Relaxed structures from a DFT study of interstitial Ru in Bi3SbTe6 (R-3m)

They can include metastable forms and reference structures, such as a clean host or a free molecule. Learned potentials proposed many of the starting structures, and made any amorphous part.

A periodic cell (Bi36RuSb12Te72, charge +2), relaxed in r2SCAN+rVV10:
121
Lattice="-4.3691 -12.6126 10.4233 -13.1074 2.5225 10.4233 -13.1074 -2.5225 -10.4233" pbc="T T T"
Te -13.085 -2.529 -10.392
Te -15.325 -3.829 -6.684
Te -13.148 -2.506 -3.796
Te -15.318 -6.272 -3.72
Te -8.731 -2.774 -3.708
Te -17.482 -2.61 -3.738
Bi -15.27 -8.816 -2.053
Bi -19.683 -1.277 -2.059
Sb -17.496 -5.044 -2.017
Bi -13.105 -4.965 -2.035
Bi -15.325 -1.254 -2.024
Bi -10.993 -1.272 -2.025
Bi -6.469 -1.263 -2.01
Sb -8.731 -5.035 -1.782
Te -19.666 -11.358 0.018
Te -15.289 -11.364 0.049
Te -21.847 -7.551 0.026
Te -13.081 -7.555 0.003
Te -19.64 -3.799 -0.039
Te -15.287 -3.786 0.005
Te -17.501 -0.014 0.013
Te -8.741 -0.026 -0.012
Te -4.389 -0.023 -0.019
Te -17.488 -7.565 0.052
Te -8.741 -7.604 0.068
Te -10.953 -3.768 0.066
Te -6.528 -3.773 0.065
Sb -21.853 -2.533 1.936
Bi -15.241 -13.8 2.014
Bi -21.852 -10.092 2.039
Sb -17.478 -10.081 2.017
Bi -13.098 -10.057 2.041
Bi -24.119 -6.308 2.015
Bi -19.586 -6.305 2.027
Bi -15.263 -6.317 2.041
Bi -26.219 -2.602 2.042
Bi -17.479 -2.61 2.034
Sb -13.094 -2.52 2.049
Bi -19.646 -13.861 2.057
Bi -10.905 -6.293 2.083
Bi -6.555 -6.303 2.082
Bi -8.731 -2.518 2.078
Sb -4.364 -2.521 2.058
Te -17.467 -12.557 3.734
Te -24.106 -8.853 3.725
Te -19.603 -8.853 3.736
Te -15.349 -8.863 3.746
Te -21.851 -4.873 3.744
Te -15.264 -1.296 3.73
Te -21.849 -12.615 3.793
Te -13.106 -12.579 3.812
Te -10.85 -8.87 3.763
Te -6.602 -8.878 3.757
Te -26.249 -5.072 3.803
Te -17.445 -5.061 3.809
Te -13.109 -4.959 3.76
Te -8.73 -5.037 3.832
Te -4.365 -4.976 3.762
Te -23.884 -1.341 3.754
Te -19.792 -1.34 3.77
Te -10.989 -1.276 3.751
Te -6.486 -1.285 3.756
Ru -21.844 -2.522 5.162
Te -21.848 -7.611 6.623
Te -13.112 -7.57 6.648
Te -17.433 0.028 6.637
Te -8.75 -0.01 6.615
Te -24.107 -11.317 6.68
Te -19.607 -11.321 6.693
Te -15.35 -11.336 6.7
Te -10.855 -11.329 6.708
Te -6.605 -11.306 6.707
Te -26.199 -7.606 6.7
Te -17.491 -7.624 6.699
Te -8.736 -7.638 6.711
Te -4.368 -7.566 6.662
Te -10.993 -3.758 6.689
Te -6.489 -3.767 6.697
Te -23.827 -3.668 6.7
Te -19.874 -3.665 6.711
Te -15.257 -3.74 6.699
Te -13.109 -0.07 6.687
Sb -26.222 -10.111 8.403
Bi -21.857 -10.129 8.396
Sb -17.477 -10.104 8.418
Bi -13.105 -10.092 8.404
Sb -8.737 -10.088 8.428
Bi -4.372 -10.084 8.408
Bi -19.715 -6.378 8.414
Bi -23.961 -6.349 8.386
Bi -15.315 -6.318 8.381
Bi -10.93 -6.317 8.402
Bi -6.556 -6.318 8.412
Sb -13.106 -2.52 8.401
Bi -8.748 -2.53 8.369
Bi -17.472 -2.45 8.383
Bi -15.261 1.281 8.407
Bi -10.922 1.256 8.367
Te -26.213 -12.583 10.382
Te -17.461 -12.622 10.378
Te -24.028 -8.825 10.428
Te -19.663 -8.817 10.383
Te -15.293 -8.827 10.421
Te -10.924 -8.831 10.43
Te -17.503 -5.035 10.412
Te -15.295 -1.263 10.429
Te -10.937 -1.267 10.387
Te -13.096 -5.027 10.455
Bi -15.291 -11.342 12.448
Sb -13.112 -7.575 12.431
Bi -19.677 -11.363 12.484
Bi -24.103 -11.312 12.461
Bi -10.919 -11.344 12.459
Sb -21.837 -7.556 12.473
Bi -17.474 -7.574 12.454
Bi -15.321 -3.803 12.461
Te -21.858 -10.051 14.155
Te -17.478 -10.093 14.199
Te -13.113 -10.024 14.15
Te -15.24 -6.352 14.156
Te -15.242 -8.783 17.113

A periodic cell (Bi36RuSb12Te72, atomic moments summing to 1.7 μB), relaxed in r2SCAN+rVV10:
121
Lattice="-4.3691 -12.6126 10.4233 -13.1074 2.5225 10.4233 -13.1074 -2.5225 -10.4233" pbc="T T T"
Te -13.094 -2.519 -10.371
Te -15.349 -3.823 -6.656
Te -10.942 -3.778 -6.535
Te -13.148 -2.497 -3.768
Te -15.332 -6.271 -3.705
Te -8.735 -2.729 -3.75
Te -17.483 -2.591 -3.688
Bi -15.273 -8.823 -2.037
Bi -13.121 -5.016 -2.041
Bi -19.678 -1.275 -1.995
Bi -15.306 -1.26 -1.989
Bi -10.954 -1.285 -2.024
Bi -6.516 -1.284 -2.022
Sb -17.517 -5.025 -1.93
Sb -8.735 -5.043 -1.831
Te -19.662 -11.353 0.039
Te -21.845 -7.566 0.041
Te -13.089 -7.557 0.029
Te -19.639 -3.799 0.02
Te -15.278 -3.791 0.036
Te -13.088 -0.006 0.016
Te -8.737 -0.011 0.023
Te -4.384 -0.013 0.019
Te -15.285 -11.355 0.057
Te -17.477 -7.566 0.053
Te -8.735 -7.578 0.058
Te -10.932 -3.775 0.057
Te -6.537 -3.776 0.058
Te -17.491 -0.009 0.064
Sb -17.479 -10.092 2.047
Bi -19.67 -13.865 2.077
Bi -15.259 -13.835 2.071
Bi -21.847 -10.1 2.077
Bi -13.105 -10.08 2.075
Bi -24.072 -6.293 2.074
Bi -19.61 -6.297 2.067
Bi -15.283 -6.308 2.074
Bi -10.907 -6.294 2.088
Bi -6.563 -6.3 2.086
Bi -26.228 -2.57 2.069
Bi -17.459 -2.573 2.067
Sb -13.09 -2.518 2.071
Bi -8.734 -2.532 2.081
Sb -4.377 -2.523 2.076
Sb -21.846 -2.523 2.332
Te -21.851 -12.616 3.841
Te -17.475 -12.546 3.768
Te -24.097 -8.864 3.765
Te -19.602 -8.862 3.765
Te -15.352 -8.862 3.773
Te -10.858 -8.857 3.782
Te -6.601 -8.863 3.782
Te -26.222 -5.053 3.845
Te -17.464 -5.058 3.848
Te -13.103 -4.975 3.783
Te -4.371 -4.981 3.788
Te -15.233 -1.295 3.758
Te -10.975 -1.285 3.78
Te -6.497 -1.291 3.784
Te -13.109 -12.592 3.852
Te -21.842 -5.069 3.893
Te -8.734 -5.041 3.85
Te -19.648 -1.256 3.887
Ru -21.852 -2.531 5.022
Te -24.096 -11.329 6.732
Te -19.606 -11.322 6.729
Te -15.351 -11.327 6.725
Te -10.857 -11.325 6.723
Te -6.602 -11.313 6.726
Te -26.2 -7.62 6.715
Te -21.845 -7.615 6.655
Te -17.484 -7.631 6.723
Te -13.107 -7.565 6.656
Te -8.734 -7.632 6.726
Te -4.362 -7.567 6.663
Te -23.844 -3.678 6.679
Te -19.839 -3.679 6.679
Te -15.247 -3.747 6.709
Te -10.975 -3.748 6.728
Te -6.49 -3.747 6.731
Te -13.096 -0.065 6.728
Te -17.429 0.026 6.656
Te -8.735 -0.004 6.662
Bi -21.85 -10.107 8.431
Sb -17.478 -10.093 8.449
Bi -13.107 -10.084 8.418
Sb -8.734 -10.092 8.448
Bi -4.364 -10.08 8.425
Bi -24.01 -6.336 8.385
Bi -19.696 -6.326 8.403
Bi -15.291 -6.294 8.398
Bi -10.929 -6.311 8.42
Bi -6.544 -6.31 8.425
Bi -17.459 -2.494 8.383
Bi -8.738 -2.517 8.425
Bi -15.272 1.268 8.434
Bi -10.911 1.252 8.425
Sb -26.214 -10.138 8.49
Sb -13.067 -2.503 8.483
Te -26.214 -12.585 10.444
Te -19.659 -8.811 10.44
Te -10.946 -1.275 10.438
Te -24.026 -8.815 10.461
Te -15.292 -8.829 10.454
Te -10.922 -8.832 10.458
Te -17.487 -5.039 10.45
Te -13.103 -5.04 10.469
Te -15.299 -1.269 10.455
Bi -24.064 -11.312 12.492
Bi -19.644 -11.342 12.491
Bi -15.293 -11.337 12.486
Bi -10.915 -11.345 12.495
Sb -21.837 -7.556 12.493
Bi -17.469 -7.576 12.491
Sb -13.106 -7.571 12.467
Bi -15.295 -3.789 12.503
Te -21.843 -10.021 14.182
Te -13.111 -10.024 14.191
Te -15.234 -6.348 14.196
Te -17.47 -10.087 14.256
Te -15.227 -8.795 17.156

A periodic cell (Bi36RuSb12Te72, charge -2), relaxed in r2SCAN+rVV10:
121
Lattice="-4.3691 -12.6126 10.4233 -13.1074 2.5225 10.4233 -13.1074 -2.5225 -10.4233" pbc="T T T"
Te -15.348 -3.834 -6.687
Te -15.4 -6.298 -3.767
Te -13.154 -2.547 -3.834
Te -17.497 -2.6 -3.739
Te -8.728 -2.604 -3.744
Bi -13.127 -5.033 -2.06
Bi -15.335 -8.836 -2.05
Sb -17.462 -5.038 -2.036
Sb -8.724 -5.031 -2.015
Bi -19.661 -1.28 -2.008
Bi -15.283 -1.283 -2.041
Bi -10.994 -1.299 -2
Bi -6.601 -1.287 -1.992
Te -15.42 -3.865 -0.13
Te -10.944 -3.86 -0.07
Te -15.316 -11.364 -0.01
Te -17.503 -7.581 -0.016
Te -13.147 -7.584 -0.024
Te -8.767 -7.57 -0.008
Te -24.029 -3.782 0.019
Te -19.67 -3.792 0.001
Te -6.573 -3.806 -0.011
Te -8.835 -0.059 0.047
Te -21.858 -0.003 0.001
Te -17.476 -0.004 0.009
Te -4.4 -0.023 0.04
Te -0.015 -0.011 0.014
Ru -11.319 -1.499 1.295
Bi -19.684 -13.878 2.026
Bi -15.296 -13.875 2.033
Bi -21.865 -10.106 2.027
Sb -17.494 -10.089 1.977
Bi -13.115 -10.111 2.016
Bi -24.058 -6.299 2.033
Bi -19.66 -6.304 2.022
Sb -13.374 -2.675 2.022
Bi -26.22 -2.551 2.034
Sb -21.857 -2.535 1.973
Bi -15.312 -6.328 2.056
Bi -10.964 -6.328 2.056
Bi -6.619 -6.289 2.053
Bi -17.502 -2.518 2.073
Sb -4.406 -2.496 2.062
Bi -8.853 -2.556 2.19
Te -17.489 -12.541 3.72
Te -19.608 -8.868 3.718
Te -15.371 -8.876 3.719
Te -10.881 -8.909 3.717
Te -6.64 -8.873 3.72
Te -24.085 -8.841 3.736
Te -21.847 -4.974 3.718
Te -4.414 -4.992 3.747
Te -23.972 -1.306 3.724
Te -19.729 -1.298 3.729
Te -21.855 -12.616 3.796
Te -13.12 -12.617 3.789
Te -26.231 -5.057 3.803
Te -13.112 -5.091 3.815
Te -17.482 -5.048 3.799
Te -6.399 -1.261 3.818
Te -15.312 -1.238 3.831
Te -8.832 -5.153 3.856
Te -10.833 -1.217 3.967
Te -21.852 -7.573 6.642
Te -4.409 -7.593 6.625
Te -6.616 -3.819 6.626
Te -24.081 -11.313 6.719
Te -19.605 -11.315 6.699
Te -15.363 -11.298 6.682
Te -10.896 -11.335 6.731
Te -6.664 -11.327 6.723
Te -8.79 -7.694 6.723
Te -26.235 -7.65 6.693
Te -17.483 -7.62 6.702
Te -13.136 -7.615 6.671
Te -23.976 -3.755 6.678
Te -19.709 -3.764 6.698
Te -11.019 -3.781 6.714
Te -15.233 -3.749 6.72
Te -13.135 -0.067 6.713
Te -17.521 0.007 6.668
Te -8.723 0.01 6.659
Sb -26.231 -10.101 8.42
Bi -21.84 -10.09 8.403
Sb -17.455 -10.085 8.418
Bi -13.152 -10.12 8.433
Bi -4.402 -10.094 8.392
Bi -15.306 -6.354 8.443
Bi -24.036 -6.301 8.381
Bi -19.684 -6.32 8.412
Bi -10.975 -6.341 8.411
Bi -6.583 -6.301 8.357
Sb -13.169 -2.558 8.433
Bi -17.523 -2.51 8.438
Bi -8.748 -2.546 8.363
Bi -15.343 1.235 8.414
Bi -10.935 1.229 8.398
Sb -8.783 -10.115 8.456
Te -17.534 -12.584 10.369
Te -24.049 -8.834 10.42
Te -19.66 -8.835 10.442
Te -15.306 -8.827 10.43
Te -6.574 -8.842 10.436
Te -8.756 -5.051 10.431
Te -13.126 -5.035 10.435
Te -15.301 -1.277 10.437
Te -10.95 -8.85 10.459
Te -17.499 -5.053 10.451
Bi -24.05 -11.344 12.448
Sb -21.849 -7.569 12.404
Bi -19.682 -11.366 12.503
Bi -10.94 -11.362 12.536
Bi -17.491 -7.623 12.48
Sb -13.104 -7.607 12.485
Bi -15.313 -3.791 12.471
Bi -15.361 -11.441 12.623
Te -21.885 -10.003 14.148
Te -15.248 -6.358 14.171
Te -17.583 -10.096 14.295
Te -13.011 -9.938 14.25
Te -15.253 -8.812 17.125

A periodic cell (Bi36RuSb12Te72, charge +1, atomic moments summing to 0.8 μB), relaxed in r2SCAN+rVV10:
121
Lattice="-4.3691 -12.6126 10.4233 -13.1074 2.5225 10.4233 -13.1074 -2.5225 -10.4233" pbc="T T T"
Te -13.089 -2.524 -10.363
Te -15.338 -3.83 -6.66
Te -10.902 -3.798 -6.536
Te -13.168 -2.517 -3.756
Te -15.334 -6.28 -3.696
Te -8.739 -2.791 -3.724
Te -17.493 -2.609 -3.687
Bi -15.271 -8.82 -2.035
Bi -13.127 -5.023 -2.021
Bi -19.683 -1.278 -2.004
Bi -15.325 -1.265 -1.985
Bi -10.996 -1.292 -2.013
Bi -6.476 -1.276 -2.002
Sb -17.521 -5.031 -1.932
Sb -8.746 -5.051 -1.767
Te -19.671 -11.36 0.045
Te -13.097 -7.565 0.045
Te -19.642 -3.795 0.017
Te -15.281 -3.795 0.04
Te -13.082 -0.018 -0.007
Te -8.739 -0.027 0.012
Te -4.397 -0.028 0.001
Te -15.29 -11.361 0.079
Te -21.848 -7.557 0.053
Te -17.492 -7.562 0.085
Te -8.745 -7.595 0.079
Te -10.948 -3.778 0.076
Te -6.531 -3.777 0.073
Te -17.494 -0.007 0.06
Bi -19.65 -13.86 2.088
Bi -15.238 -13.817 2.054
Bi -21.852 -10.092 2.073
Sb -17.48 -10.083 2.05
Bi -13.101 -10.074 2.085
Bi -24.105 -6.292 2.053
Bi -19.588 -6.288 2.064
Bi -15.277 -6.306 2.084
Bi -10.911 -6.296 2.103
Bi -6.563 -6.303 2.09
Bi -26.215 -2.59 2.07
Bi -17.449 -2.577 2.052
Sb -13.088 -2.521 2.082
Bi -8.733 -2.529 2.085
Sb -4.373 -2.528 2.084
Sb -21.824 -2.503 2.281
Te -21.852 -12.617 3.824
Te -17.473 -12.555 3.765
Te -13.101 -12.597 3.847
Te -24.105 -8.855 3.758
Te -19.604 -8.855 3.763
Te -15.358 -8.866 3.779
Te -10.85 -8.865 3.793
Te -6.601 -8.87 3.78
Te -26.24 -5.063 3.837
Te -17.456 -5.047 3.846
Te -13.105 -4.966 3.795
Te -8.732 -5.039 3.85
Te -4.373 -4.979 3.79
Te -15.237 -1.292 3.759
Te -10.979 -1.281 3.776
Te -6.492 -1.292 3.781
Te -21.852 -5.001 3.883
Te -19.674 -1.273 3.862
Ru -21.849 -2.513 5.066
Te -24.113 -11.324 6.734
Te -19.613 -11.323 6.735
Te -15.361 -11.337 6.733
Te -10.857 -11.331 6.732
Te -6.605 -11.311 6.738
Te -26.213 -7.617 6.724
Te -21.864 -7.617 6.668
Te -17.501 -7.631 6.731
Te -13.114 -7.569 6.675
Te -8.735 -7.636 6.738
Te -4.37 -7.568 6.688
Te -6.492 -3.756 6.744
Te -23.834 -3.673 6.714
Te -19.886 -3.667 6.701
Te -15.258 -3.747 6.719
Te -10.986 -3.75 6.734
Te -13.096 -0.072 6.731
Te -17.416 0.029 6.665
Te -8.745 -0.008 6.669
Bi -21.864 -10.117 8.435
Bi -13.111 -10.093 8.43
Bi -4.371 -10.085 8.441
Bi -19.724 -6.352 8.424
Bi -24.019 -6.337 8.402
Bi -15.317 -6.305 8.398
Bi -10.929 -6.312 8.431
Bi -6.556 -6.315 8.443
Bi -17.463 -2.476 8.387
Bi -8.744 -2.525 8.427
Bi -15.255 1.274 8.445
Bi -10.917 1.255 8.424
Sb -26.223 -10.135 8.49
Sb -17.485 -10.102 8.453
Sb -8.738 -10.091 8.455
Sb -13.075 -2.503 8.482
Te -26.213 -12.585 10.44
Te -19.662 -8.81 10.426
Te -17.5 -5.037 10.445
Te -10.95 -1.272 10.433
Te -24.032 -8.817 10.468
Te -15.291 -8.827 10.453
Te -10.926 -8.835 10.459
Te -13.1 -5.032 10.486
Te -15.305 -1.27 10.453
Bi -24.064 -11.301 12.476
Bi -19.657 -11.348 12.503
Bi -15.285 -11.34 12.474
Bi -10.921 -11.348 12.487
Sb -21.835 -7.553 12.5
Bi -17.469 -7.572 12.481
Sb -13.107 -7.572 12.461
Bi -15.315 -3.797 12.494
Te -17.465 -10.09 14.234
Te -21.84 -10.031 14.179
Te -13.11 -10.025 14.181
Te -15.234 -6.35 14.188
Te -15.231 -8.791 17.165

A periodic cell (Bi36RuSb12Te72, charge +3, atomic moments summing to 0.8 μB), relaxed in r2SCAN+rVV10:
121
Lattice="-4.3691 -12.6126 10.4233 -13.1074 2.5225 10.4233 -13.1074 -2.5225 -10.4233" pbc="T T T"
Te -15.302 -3.817 -6.692
Te -17.458 -2.601 -3.772
Te -13.132 -2.502 -3.799
Te -15.295 -6.267 -3.734
Te -8.734 -2.808 -3.654
Bi -15.266 -8.811 -2.056
Sb -17.475 -5.046 -2.079
Bi -19.674 -1.272 -2.105
Bi -13.103 -4.947 -2.026
Bi -10.999 -1.259 -2.011
Bi -6.464 -1.252 -2.001
Bi -15.32 -1.245 -2.032
Sb -8.725 -5.029 -1.66
Te -19.628 -3.803 -0.089
Te -15.285 -11.363 0.033
Te -17.489 -7.558 0.038
Te -13.078 -7.551 0.004
Te -21.844 -7.538 0
Te -15.29 -3.782 0.001
Te -26.187 -0.014 0.002
Te -17.504 -0.015 0
Te -13.097 -0.01 -0.037
Te -8.741 -0.027 0.005
Te -4.383 -0.024 -0.021
Te -8.739 -7.607 0.099
Te -10.953 -3.766 0.094
Te -6.528 -3.772 0.091
Sb -21.859 -2.538 1.662
Bi -19.634 -13.849 2.032
Bi -15.245 -13.785 1.999
Bi -21.847 -10.083 2.014
Sb -17.472 -10.073 1.999
Bi -13.101 -10.05 2.035
Bi -24.12 -6.312 2.004
Bi -19.583 -6.311 2.016
Bi -15.263 -6.32 2.033
Bi -26.215 -2.604 2.033
Bi -17.478 -2.62 2.027
Bi -10.909 -6.295 2.11
Bi -6.55 -6.305 2.112
Sb -13.106 -2.519 2.084
Bi -8.73 -2.51 2.11
Sb -4.346 -2.512 2.081
Te -17.461 -12.553 3.72
Te -15.353 -8.864 3.739
Te -24.093 -8.842 3.714
Te -19.6 -8.847 3.721
Te -21.849 -4.76 3.656
Te -23.784 -1.39 3.662
Te -19.897 -1.397 3.667
Te -15.288 -1.3 3.737
Te -21.829 -12.6 3.775
Te -13.115 -12.577 3.804
Te -10.863 -8.877 3.78
Te -6.603 -8.884 3.777
Te -26.237 -5.066 3.8
Te -17.45 -5.066 3.803
Te -13.125 -4.966 3.775
Te -4.35 -4.972 3.775
Te -10.995 -1.272 3.771
Te -6.474 -1.274 3.767
Te -8.732 -5.039 3.854
Ru -21.845 -2.522 5.212
Te -24.092 -11.302 6.647
Te -21.84 -7.602 6.624
Te -4.357 -7.558 6.648
Te -17.454 0.021 6.631
Te -8.744 -0.004 6.573
Te -19.598 -11.315 6.685
Te -15.351 -11.338 6.708
Te -10.864 -11.335 6.71
Te -6.611 -11.31 6.695
Te -26.186 -7.587 6.685
Te -17.495 -7.625 6.707
Te -13.124 -7.578 6.655
Te -8.74 -7.64 6.703
Te -15.284 -3.751 6.695
Te -11.003 -3.771 6.661
Te -6.481 -3.772 6.658
Te -13.127 -0.069 6.652
Te -19.909 -3.655 6.763
Te -23.792 -3.65 6.755
Sb -26.217 -10.091 8.343
Sb -13.133 -2.531 8.347
Bi -8.747 -2.534 8.318
Bi -10.927 1.262 8.316
Bi -21.852 -10.13 8.389
Sb -17.48 -10.109 8.427
Bi -13.107 -10.096 8.413
Sb -8.737 -10.088 8.422
Bi -4.37 -10.083 8.386
Bi -23.95 -6.356 8.396
Bi -19.708 -6.394 8.429
Bi -15.321 -6.33 8.396
Bi -10.934 -6.321 8.394
Bi -6.554 -6.316 8.392
Bi -17.477 -2.442 8.397
Bi -15.266 1.28 8.394
Te -26.213 -12.569 10.33
Te -10.95 -1.272 10.335
Te -24.028 -8.828 10.425
Te -19.668 -8.819 10.392
Te -15.295 -8.827 10.43
Te -10.922 -8.829 10.426
Te -6.553 -8.834 10.416
Te -17.504 -5.032 10.427
Te -13.095 -5.018 10.449
Te -15.292 -1.261 10.426
Sb -13.11 -7.571 12.425
Bi -19.685 -11.368 12.484
Bi -24.11 -11.3 12.455
Bi -15.292 -11.341 12.46
Bi -10.913 -11.336 12.459
Sb -21.842 -7.565 12.508
Bi -17.475 -7.573 12.464
Bi -15.318 -3.802 12.46
Te -13.107 -10.017 14.149
Te -21.871 -10.069 14.165
Te -17.488 -10.098 14.204
Te -15.234 -6.347 14.156
Te -15.241 -8.772 17.074

A periodic cell (Bi36RuSb12Te72, charge +2), relaxed in r2SCAN+rVV10:
121
Lattice="-4.3691 -12.6126 10.4233 -13.1074 2.5225 10.4233 -13.1074 -2.5225 -10.4233" pbc="T T T"
Te -13.088 -2.526 -10.356
Te -15.335 -3.829 -6.627
Te -10.861 -3.822 -6.561
Te -13.148 -2.494 -3.777
Te -15.308 -6.269 -3.711
Te -8.73 -2.774 -3.701
Te -17.484 -2.597 -3.714
Bi -15.256 -8.811 -2.038
Sb -17.519 -5.033 -1.967
Bi -13.123 -4.968 -2.021
Bi -19.69 -1.282 -2.02
Bi -15.334 -1.257 -1.991
Bi -10.995 -1.272 -1.999
Bi -6.472 -1.261 -1.982
Sb -8.738 -5.035 -1.73
Te -13.081 -7.551 0.041
Te -24.037 -3.781 0.018
Te -19.644 -3.797 0.009
Te -15.288 -3.787 0.043
Te -13.094 -0.007 -0.007
Te -8.741 -0.022 0.024
Te -4.395 -0.026 0.01
Te -19.668 -11.356 0.05
Te -15.286 -11.355 0.084
Te -21.849 -7.556 0.053
Te -17.482 -7.565 0.087
Te -8.747 -7.601 0.105
Te -10.955 -3.773 0.101
Te -6.534 -3.778 0.096
Te -17.506 -0.014 0.066
Bi -24.122 -6.306 2.048
Bi -19.642 -13.851 2.104
Bi -15.248 -13.79 2.055
Bi -21.849 -10.092 2.085
Sb -17.472 -10.073 2.071
Bi -13.097 -10.055 2.087
Bi -19.586 -6.309 2.066
Bi -15.264 -6.309 2.087
Bi -10.905 -6.289 2.135
Bi -6.558 -6.299 2.13
Bi -26.216 -2.6 2.08
Bi -17.475 -2.617 2.074
Sb -13.093 -2.515 2.115
Bi -8.727 -2.519 2.12
Sb -4.362 -2.518 2.125
Sb -21.841 -2.523 2.198
Te -17.482 -12.566 3.796
Te -24.11 -8.856 3.784
Te -19.618 -8.858 3.793
Te -15.352 -8.86 3.805
Te -10.867 -8.871 3.832
Te -6.607 -8.883 3.819
Te -21.863 -4.957 3.846
Te -13.123 -4.969 3.831
Te -4.376 -4.987 3.831
Te -15.276 -1.299 3.788
Te -10.993 -1.277 3.808
Te -6.502 -1.287 3.82
Te -21.855 -12.617 3.852
Te -13.125 -12.583 3.879
Te -26.246 -5.069 3.86
Te -17.462 -5.072 3.869
Te -8.741 -5.041 3.892
Te -19.721 -1.302 3.895
Ru -21.846 -2.514 5.124
Te -21.84 -7.615 6.644
Te -8.741 -0.002 6.639
Te -24.096 -11.324 6.705
Te -19.613 -11.321 6.712
Te -15.34 -11.333 6.713
Te -10.855 -11.325 6.718
Te -6.592 -11.308 6.718
Te -26.187 -7.601 6.71
Te -17.485 -7.611 6.711
Te -13.115 -7.563 6.66
Te -8.728 -7.627 6.72
Te -4.353 -7.554 6.675
Te -6.486 -3.752 6.719
Te -23.812 -3.656 6.713
Te -19.88 -3.662 6.719
Te -15.254 -3.734 6.709
Te -10.98 -3.746 6.713
Te -13.091 -0.06 6.708
Te -17.422 0.036 6.661
Bi -21.866 -10.133 8.435
Sb -17.486 -10.108 8.437
Bi -13.111 -10.091 8.431
Sb -8.741 -10.091 8.444
Bi -4.375 -10.081 8.43
Bi -23.973 -6.356 8.4
Bi -19.716 -6.376 8.44
Bi -15.326 -6.308 8.397
Bi -10.937 -6.318 8.423
Bi -6.556 -6.318 8.432
Bi -17.471 -2.46 8.399
Bi -8.752 -2.529 8.406
Bi -15.26 1.274 8.438
Bi -10.924 1.251 8.405
Sb -26.223 -10.135 8.451
Sb -13.092 -2.51 8.453
Te -26.215 -12.578 10.433
Te -19.664 -8.812 10.422
Te -24.032 -8.821 10.47
Te -15.293 -8.823 10.456
Te -10.927 -8.83 10.468
Te -17.502 -5.031 10.452
Te -13.101 -5.028 10.494
Te -15.3 -1.265 10.466
Bi -19.679 -11.356 12.532
Bi -24.113 -11.306 12.508
Bi -15.287 -11.332 12.491
Bi -10.915 -11.34 12.506
Sb -21.838 -7.554 12.541
Bi -17.466 -7.572 12.503
Sb -13.11 -7.568 12.488
Bi -15.316 -3.795 12.514
Te -21.87 -10.052 14.217
Te -13.119 -10.033 14.211
Te -15.254 -6.349 14.225
Te -17.484 -10.1 14.257
Te -15.229 -8.784 17.137

A periodic cell (Bi36RuSb12Te72, charge +2), relaxed in r2SCAN+rVV10:
121
Lattice="-4.3691 -12.6126 10.4233 -13.1074 2.5225 10.4233 -13.1074 -2.5225 -10.4233" pbc="T T T"
Te -15.362 -3.811 -6.648
Te -17.471 -2.586 -3.761
Te -13.099 -2.531 -3.832
Te -15.341 -6.285 -3.75
Te -8.763 -2.561 -3.748
Bi -13.119 -5.041 -2.067
Bi -19.683 -1.267 -2.068
Bi -15.284 -1.277 -2.074
Bi -15.318 -8.844 -2.022
Sb -17.484 -5.063 -2.038
Sb -8.741 -4.964 -2.014
Bi -6.588 -1.279 -2.027
Bi -10.977 -1.247 -2.036
Te -19.662 -11.352 0.01
Te -15.3 -11.364 0.018
Te -17.48 -7.555 0.022
Te -21.825 -7.541 0.039
Te -24.032 -3.782 0.01
Te -19.681 -3.79 -0.031
Te -15.262 -3.798 -0.035
Te -10.923 -3.783 0.012
Te -21.824 -0.013 0.024
Te -13.137 -0.012 0.013
Te -8.723 -0.008 -0.035
Te -4.368 -0.015 -0.006
Te -13.119 -7.56 0.05
Te -6.589 -3.767 0.057
Bi -19.674 -13.861 2.049
Sb -17.479 -10.08 2.021
Bi -19.709 -6.291 2.028
Bi -15.257 -6.288 2.04
Sb -21.843 -2.599 2.035
Sb -13.11 -2.605 2.027
Bi -17.475 -2.544 1.953
Bi -15.253 -13.873 2.06
Bi -21.843 -10.102 2.059
Bi -13.108 -10.098 2.067
Bi -24.077 -6.327 2.055
Bi -10.871 -6.319 2.055
Bi -6.563 -6.291 2.093
Bi -26.211 -2.527 2.103
Bi -8.732 -2.522 2.094
Sb -4.361 -2.505 2.058
Te -17.481 -12.561 3.747
Te -21.852 -12.619 3.824
Te -13.102 -12.644 3.818
Te -24.107 -8.875 3.761
Te -10.867 -8.864 3.769
Te -6.62 -8.867 3.781
Te -19.616 -8.845 3.751
Te -15.364 -8.849 3.751
Te -21.886 -5.014 3.762
Te -13.087 -5.005 3.767
Te -4.374 -4.983 3.781
Te -19.597 -1.353 3.816
Te -23.946 -1.316 3.767
Te -15.359 -1.349 3.84
Te -11.033 -1.296 3.752
Te -6.503 -1.28 3.769
Te -26.22 -5.052 3.855
Te -8.748 -5.036 3.851
Te -17.485 -4.949 3.87
Ru -17.476 -2.523 5.189
Te -4.361 -7.559 6.615
Te -21.819 -7.535 6.617
Te -13.114 -7.539 6.621
Te -19.57 -3.683 6.611
Te -15.383 -3.678 6.633
Te -17.467 -0.127 6.578
Te -8.731 0.009 6.588
Te -24.089 -11.304 6.668
Te -19.595 -11.314 6.661
Te -15.351 -11.317 6.669
Te -10.852 -11.333 6.684
Te -6.6 -11.335 6.685
Te -17.47 -7.663 6.671
Te -26.199 -7.616 6.714
Te -8.736 -7.622 6.692
Te -6.484 -3.755 6.668
Te -23.921 -3.745 6.687
Te -11.008 -3.724 6.673
Te -13.062 -0.028 6.68
Bi -8.737 -2.513 8.347
Sb -26.223 -10.099 8.422
Bi -21.849 -10.088 8.355
Sb -17.484 -10.134 8.415
Bi -13.108 -10.084 8.37
Sb -8.737 -10.103 8.417
Bi -4.372 -10.076 8.379
Bi -15.333 -6.35 8.395
Bi -23.985 -6.298 8.382
Bi -19.608 -6.331 8.378
Bi -10.962 -6.304 8.377
Bi -6.543 -6.321 8.39
Sb -13.107 -2.446 8.401
Bi -15.245 1.247 8.409
Bi -10.873 1.284 8.386
Bi -17.479 -2.5 8.543
Te -21.84 -12.596 10.389
Te -19.662 -8.826 10.435
Te -15.297 -8.803 10.391
Te -10.914 -8.818 10.419
Te -21.816 -5.035 10.432
Te -13.128 -5.032 10.415
Te -13.131 2.496 10.397
Te -24.023 -8.851 10.469
Te -17.483 -5.066 10.478
Te -15.266 -1.25 10.476
Sb -13.095 -7.558 12.437
Sb -21.839 -7.525 12.45
Bi -15.333 -11.356 12.479
Bi -23.99 -11.305 12.463
Bi -19.717 -11.327 12.48
Bi -10.895 -11.335 12.462
Bi -17.473 -7.573 12.515
Bi -15.27 -3.777 12.51
Te -17.502 -10.122 14.243
Te -21.855 -10 14.193
Te -13.122 -10.04 14.151
Te -15.229 -6.352 14.193
Te -15.213 -8.781 17.103
